First-principles data

1. zinc-blende indium(III) phosphide, Sn_In–P_In complex, global-minimum configuration found for each charge state: HSE06 (remark: the pair may not be bound; an unsure charge correction) relaxation volume (charge state +3, electron reservoir at the VBM) -8.7 Å³, relaxation volume ΔV_rel of the +3 charge state, Fermi energy at the conduction band edge 33.9 Å³
2. MoH2Cp2 adsorbed on Mo(110) precovered with 10.3 CO per nm², 1.75 nm² cell: r²SCAN+rVV10//rev-vdW-DF2 (remark: the same calculation in rev-vdW-DF2 missed its lab check on clean surfaces; an adsorbate's ring lies on the surface, and has nearly left its metal; an adsorbed state may be short-lived) E_ads (negative if bound) -2.86 eV
3. zinc-blende ZnSe in F-43m, No. 216, selenium monovacancy (V_Se), charge state +2, free-carrier scattering neglected, defect concentration 1 × 10²⁰ cm⁻³: HSE06 (partly with r²SCAN force constants) + T-matrix and Boltzmann transport (remark: the same calculation in r2SCAN missed its lab check on dopants that give free carriers; the defect's scattering is probably a little low; a lower structure may have been missed; this charge state may not be the stable one) decrease in the lattice contribution to the thermal conductivity at room temperature 49 %, extra thermal resistivity at room temperature 54 m K/kW
4. amorphous 2:1:3 indium-gallium-zinc oxide, In atom (neighbours O at 2.14, 2.18, 2.18, 2.19 and 2.25 Å; H at 1.95 Å; nearest metal Zn at 3.06 Å; 1.95 Å from the defect) at an O vacancy holding one H (charge +1; as H on metal; the missing O was bonded to 3 In and 1 Zn; nearest metals In at 2.0 Å, In at 2.1 Å, Zn at 2.5 Å, In at 2.6 Å and Zn at 3.2 Å): r²SCAN (remark: not checked against measurements; a learned potential made the glass; without the cell's charged background, about 0.2 eV higher per unit of positive charge; with the core hole its sign may differ) initial-state In 1s core-level binding energy shift relative to the In average in the defect-free film 0.29 eV, initial-state In 1s core-level shift (CLS) from the same atom's binding energy in the pristine structure 0.52 eV
5. amorphous Ga-Zn oxide (Ga:Zn = 1:2), O atom (bonded to 2 Ga and 1 Zn; 3.02 Å from the defect) at interstitial H (charge -1; as H on metal; nearest metals Ga at 1.6 Å, Zn at 1.7 Å, Zn at 2.8 Å, Ga at 3.1 Å and Zn at 3.4 Å): HSE06 on r²SCAN geometries (remark: such values missed their lab check; a learned potential made the glass; usually not the lowest form at this charge; includes a lasting rearrangement of the glass) nuclear quadrupole coupling constant C_Q of ¹⁷O 5.40 MHz
6. surface reaction MoOCl₄_ad → MoOCl₃_ad + Cl_ad on Si-terminated MoSi₂(112) (tetragonal phase) in the presence of 5.6 coadsorbed I per nm², lateral cell area: 1.24 nm²: optB88-vdW//rev-vdW-DF2 (remark: the same calculation in rev-vdW-DF2 missed its lab check on clean surfaces' barriers; the surface itself rearranges; the layer rearranges into a higher form than its reference, and a lower one may exist; the search may have missed a lower arrangement of the layer; any barrier to entering the layer is left out) transition-state energy referenced to the vapour-phase reactant -1.26 eV
7. Si(100)-(2×1), with one F on each dimer atom, C atom (bonded to 3 H and Al; one of 2 alike) of intact adsorbed AlMe2(OiPr), coverage 0.85 per nm²: r²SCAN ΔSCF on r²SCAN+rVV10 geometries (remark: its lab check passed, but had no case like this; at best metastable, as a reacted form is lower) C 1s BE (vs. E_vac of the adsorbate-free surface, one-point calibration to experiment) 289.67 eV
8. amorphous solid Ru₃₀W₄₅C₂₅, formed by rapid cooling of the melt: r²SCAN on PBEsol geometries (remark: a learned potential made the glass) electronic density of states at the Fermi energy 0.55 states/(eV atom)
9. Ru(0001) + 1/4 ML O (hcp hollows, 2×2), band of the skeletal bend at N bonded to two C and two Ru (the higher in wavenumber of 2 such; one mode per cell) at the reacting site after the step SiMe3(NMe2) → SiMe3* + NMe2*, A_cell = 1.0 nm²: rev-vdW-DF2 (remark: such values missed their lab check in r2SCAN+rVV10; the product may have lower forms) harmonic frequency ω 530 1/cm
10. monoclinic zirconium dioxide in P2₁/c, No. 14, V_O–La_Zr complex, charge +2, spin 1/2, on the O site with 3 Zr at a mean 2.09 Å, about C1 symmetry, nucleus: O with 2 Zr at 1.98 to 2.19 Å and 1 La at 2.40 Å, 2.43 Å from the atom with the most spin: HSE06 integrated p spin density inside the atomic PAW sphere 0.167 electrons
11. Ta2AlC in P63/mmc, interstitial Rh: RPBE on r²SCAN geometries (remark: not checked against measurements) E_sol(Rh) vs. bulk Rh 0.28 eV
12. Ho-substituted Pbca Hf₀.₅Zr₀.₅O₂ (antipolar orthorhombic), Ho/(all cations) = 12.5%, compensating O vacancy site fraction = 3.12%, fully relaxed, single Hf₁₄Zr₁₄Ho₄O₆₂ SQS: HSE06 on r²SCAN+rVV10 geometries (remark: not checked against measurements; 4f levels left out) highest occupied level relative to that of the polar Pca2_1 phase, aligned at the anions -0.07 eV, conduction band minimum relative to that of the polar Pca21 phase (aligned at the anions) -0.07 eV
13. Mo_2/ML-MoTe₂ (ML = monolayer), most favorable adsorption geometry found, cluster unreacted with the surface: HSE06+D3(BJ)//r²SCAN+rVV10 (remark: the same calculation in r2SCAN+rVV10 missed its lab check; an atom lies within the surface; the cluster lies on the sheet's other side; rests on an intact structure that is metastable against reacting with the surface) binding energy per atom relative to isolated adatoms (positive = bound) -1.25 eV, detachment energy of one atom to an isolated adatom -2.50 eV
14. O interstitial near the amorphous HfO₂/monolayer MoS₂ interface, 0.1 Å into the monolayer MoS2 from interface 1, bonded to 1 S at charge 0, bonded to 1 H + 1 Hf at charge -2: TASK (remark: one site in one model; the defect moves or rebonds away from this site; the same calculation in HSE06 missed its lab check) CTL (0/-2) referenced to the VBM of single-layer MoS₂ 1.46 eV
15. bare (110) surface of rutile GeO₂, etch step CF4(g) → CF3 (on 1 O) + F (on 1 Ge) (CF4 breaking its C-F bond), 1.07 nm² slab model: transition-state theory on HSE06-D3(BJ)//r²SCAN+rVV10 (remark: not checked against measurements; sensitive to the slab's thickness) log10 of the elementary-step rate per free surface site in s⁻¹ from the gas at p = 1 Torr and T = 25 °C -30.6, log10 of the elementary-step rate per free surface site in s⁻¹ from the gas at p = 1 Torr and T = 250 °C -16.6, log10 of the elementary-step rate per free surface site in s⁻¹ from the gas at p = 1 Torr and T = 600 °C -9.0, log base 10 of the per-second reaction rate constant of the adsorbed species at 25 °C -24.4, log base 10 of the per-second reaction rate constant of the adsorbed species at 250 °C -8.8, log base 10 of the per-second reaction rate constant of the adsorbed species at 600 °C -0.5
16. unmodified palladium (111), ordered monolayer of the amine C18H39N (R-NH2 → RNH2*, R = octadecyl), 1-molecule cell, 3.81 molecules/nm²: optB88-vdW on rev-vdW-DF2 geometries (remark: this kind of calculation missed its lab check; r2SCAN+rVV10's magnetism here may be an artefact; such changes were mostly too negative; noisy by about 0.05 eV) work function change upon coating -2.74 eV